## NH₃-mediated hydrolytic cleavage of the Si–Si bond of the silicon model cluster SiH(SiH₃)F-SiH₃ in water, 3 further explicit waters, etchant at 1 mol/L, associative path
DLPNO-CCSD(T)/CBS//B3LYP-D4 plus ωB97M-V/SMD solvation results
remark: this method missed its lab check
Gibbs energy of the reactant complex relative to the separated reactants (25 °C): 30.1 kJ/mol
Gibbs energy of the first transition state relative to the separated reactants (Si-O forms and H transfer, 25 °C): 39.7 kJ/mol
Gibbs energy of the intermediate relative to the separated reactants (adduct, 25 °C): 31.3 kJ/mol
Gibbs energy of the second transition state relative to the separated reactants (Si-Si breaks and H transfer, 25 °C): 59.6 kJ/mol
Gibbs energy of the product complex relative to the separated reactants (25 °C): -80.6 kJ/mol

## H₃PO₄ attack on the Si–N bond of Si(SiH₃)₃–NHSiH₃ (SiRN cluster model) in water, 3 further explicit waters, etchant at 1 mol/L, direct path with no adduct
ωB97M-V/SMD//B3LYP-D4 results
remark: this method missed its lab check
Gibbs energy of the reactant complex relative to the separated reactants (25 °C): 29.2 kJ/mol
Gibbs energy of the product complex relative to the separated reactants (25 °C): -22.7 kJ/mol

## wet-etch step in which HF in water breaks the Sc-N bond of the ScN cluster model Sc(OH)F(H₂O)-NHSc(OH)₂(H₂O), 3 further explicit waters, etchant at 1 mol/L, a path on which the metal first binds the new group
LC-ωPBE-D3(BJ)/SMD//B3LYP-D4 results
remark: this method missed its lab check; includes the metal's uptake of water; the metal may hold too few waters; forms with a further bridge, which can be much lower, were left out
Gibbs energy of the reactant complex relative to the separated reactants (25 °C): -94.0 kJ/mol
Gibbs energy of the first transition state relative to the separated reactants (Sc-F forms, 25 °C): -68.9 kJ/mol
Gibbs energy of the intermediate relative to the separated reactants (with the bond whole and a new group other than water on the metal, 25 °C): -119.4 kJ/mol
Gibbs energy of the second transition state relative to the separated reactants (Sc-N breaks and H transfer, 25 °C): -76.7 kJ/mol
Gibbs energy of the product complex relative to the separated reactants (25 °C): -183.5 kJ/mol

## Ge–Si bond scission in GeH(OH)₂-SiH₃, a molecular model of SiGe, via acidic hydrolysis with H₃O⁺ in water, 3 further explicit waters, etchant at 1 mol/L, dissociative path
r²SCAN-D4/SMD//B3LYP-D4 results
remark: this method missed its lab check; probably too high, as the hydronium must stay beside the bond
Gibbs energy of the reactant complex relative to the separated reactants (25 °C): 20.7 kJ/mol
Gibbs energy of the first transition state relative to the separated reactants (Ge-Si breaks and H transfer, 25 °C): 186.8 kJ/mol
Gibbs energy of the intermediate relative to the separated reactants (with the bond broken and nothing in its place, 25 °C): 135.3 kJ/mol
Gibbs energy of the product complex relative to the separated reactants (25 °C): 0.6 kJ/mol

## hydrolysis of the Ge–O bond of Ge(OH)₃-OSiH₃ (a cluster model of SiGe oxide) in aqueous solution, no further explicit waters, etchant at 1 mol/L, direct path with no adduct
LC-ωPBE-D3(BJ)/SMD//B3LYP-D4 results
remark: this method missed its lab check
Gibbs energy of the reactant complex relative to the separated reactants (25 °C): 12.9 kJ/mol
Gibbs energy of the transition state relative to the separated reactants (Ge-O forms, Ge-O breaks and H transfer, 25 °C): 109.6 kJ/mol
Gibbs energy of the product complex relative to the separated reactants (25 °C): 26.2 kJ/mol

## scission of the Zn-O linkage in Zn(OH)(H₂O)₂-OGa(OH)₂(H₂O), a cluster model for an oxide containing In, Ga, Zn or Sn such as IGZO or ITO, by H2C2O4 in water, 3 further explicit waters, etchant at 1 mol/L, a path on which the metal first binds the new group
LC-ωPBE-D3(BJ)/SMD//B3LYP-D4 results
remark: this method missed its lab check; includes the metal's uptake of water; the metal may hold too few waters; forms with a further bridge, which can be much lower, were left out
Gibbs energy of the reactant complex relative to the separated reactants (25 °C): -58.5 kJ/mol
Gibbs energy of the first intermediate relative to the separated reactants (with the bond whole and a new group other than water on the metal, 25 °C): -63.2 kJ/mol
Gibbs energy of the second transition state relative to the separated reactants (Zn-O forms, 25 °C): -45.8 kJ/mol
Gibbs energy of the second intermediate relative to the separated reactants (with the bond whole and a new group other than water on the metal, 25 °C): -67.5 kJ/mol
Gibbs energy of the third transition state relative to the separated reactants (Zn-O breaks, 25 °C): -40.9 kJ/mol

## oxidation of the Si-H bond of Si(GeH₃)₃-H (SiGe cluster model) by H₂O₂(aq) with HF(aq), 3 further explicit waters, etchant at 1 mol/L, its parts already together, one-step oxidation
ωB97M-V/SMD//B3LYP-D4 results
remark: this method missed its lab check
Gibbs energy of the reactant complex relative to the separated reactants (25 °C): 21.1 kJ/mol
Gibbs energy of the transition state relative to the separated reactants (Si-O forms, H-O forms, Si-H breaks, O-O breaks and 4 H transfers, 25 °C): 145.1 kJ/mol
Gibbs energy of the product complex relative to the separated reactants (25 °C): -385.5 kJ/mol

## Si–N bond cleavage in Si(NH₂)(OH)₂-NH₂ (a silicon nitride cluster model) by OH⁻ with N(CH₃)₄⁺ in aqueous solution, 3 further explicit waters, etchant at 1 mol/L, its parts already together, associative path
ωB97M-V/C-PCM//B3LYP-D4 results
remark: this method missed its lab check
Gibbs energy of the reactant complex relative to the separated reactants (25 °C): -6.4 kJ/mol
Gibbs energy of the first transition state relative to the separated reactants (Si-O forms and H transfer, 25 °C): 44.1 kJ/mol
Gibbs energy of the first intermediate relative to the separated reactants (adduct, 25 °C): 20.5 kJ/mol
Gibbs energy of the second transition state relative to the separated reactants (H transfer, 25 °C): 42.2 kJ/mol
Gibbs energy of the second intermediate relative to the separated reactants (adduct, 25 °C): 2.7 kJ/mol
Gibbs energy of the third intermediate relative to the separated reactants (adduct, 25 °C): 5.3 kJ/mol

## aqueous peracetic acid oxidizing the Si-Si bond of the SiGe model cluster SiF₃-Si(GeH₃)₃, 3 further explicit waters, etchant at 1 mol/L, multistep oxidation
LC-ωPBE-D3(BJ)/SMD//B3LYP-D4 results
remark: this method missed its lab check
Gibbs energy of the reactant complex relative to the separated reactants (25 °C): 29.9 kJ/mol
Gibbs energy of the first transition state relative to the separated reactants (Si-O forms and H transfer, 25 °C): 37.6 kJ/mol
Gibbs energy of the intermediate relative to the separated reactants (adduct, 25 °C): 31.5 kJ/mol
Gibbs energy of the second transition state relative to the separated reactants (Si-O forms, Si-Si breaks, O-O breaks and H transfer, 25 °C): 63.8 kJ/mol
Gibbs energy of the product complex relative to the separated reactants (25 °C): -485.9 kJ/mol

## cleavage of the Mo–O bond by aqueous HF₂⁻ in the MoO₂(OH)-OMoO₂OH cluster model of MoO₃, 4 further explicit waters, etchant at 1 mol/L, a path on which the metal first binds the new group
LC-ωPBE-D3(BJ)/SMD//B3LYP-D4 results
remark: this method missed its lab check; includes the metal's uptake of water; the metal may hold too few waters; forms with a further bridge, which can be much lower, were left out
Gibbs energy of the reactant complex relative to the separated reactants (25 °C): -13.1 kJ/mol
Gibbs energy of the first transition state relative to the separated reactants (Mo-F forms, 25 °C): 2.1 kJ/mol
Gibbs energy of the first intermediate relative to the separated reactants (with the bond whole and a new group other than water on the metal, 25 °C): -40.5 kJ/mol
Gibbs energy of the second transition state relative to the separated reactants (Mo-F forms and H transfer, 25 °C): -15.4 kJ/mol
Gibbs energy of the second intermediate relative to the separated reactants (with the bond whole and a new group other than water on the metal, 25 °C): -38.3 kJ/mol
Gibbs energy of the third transition state relative to the separated reactants (H transfer, 25 °C): -34.6 kJ/mol

## OH⁻ attack on the Si-O bond of the cluster Si(OH)₃-OC(O)CH₃ representing deposited SiO₂, aqueous phase, 3 further explicit waters, etchant at 1 mol/L, associative path
r²SCAN-D4/SMD//B3LYP-D4 results
remark: this method missed its lab check
Gibbs energy of the reactant complex relative to the separated reactants (25 °C): -27.1 kJ/mol
Gibbs energy of the first transition state relative to the separated reactants (Si-O forms and 2 H transfers, 25 °C): 22.6 kJ/mol
Gibbs energy of the intermediate relative to the separated reactants (adduct, 25 °C): -31.0 kJ/mol
Gibbs energy of the second transition state relative to the separated reactants (Si-O breaks, 25 °C): -26.1 kJ/mol
Gibbs energy of the product complex relative to the separated reactants (25 °C): -74.7 kJ/mol

## H₂O₂ oxidation of the Si-Si bond in SiH₃-SiH₃, a cluster model of silicon, in water, 1 further explicit water, etchant at 1 mol/L, one-step oxidation
ωB97M-V/SMD//B3LYP-D4 results
remark: this method missed its lab check
Gibbs energy of the reactant complex relative to the separated reactants (25 °C): 27.5 kJ/mol
Gibbs energy of the transition state relative to the separated reactants (2 Si-O bonds form, Si-Si breaks and O-O breaks, 25 °C): 135.2 kJ/mol
Gibbs energy of the product complex relative to the separated reactants (25 °C): -479.7 kJ/mol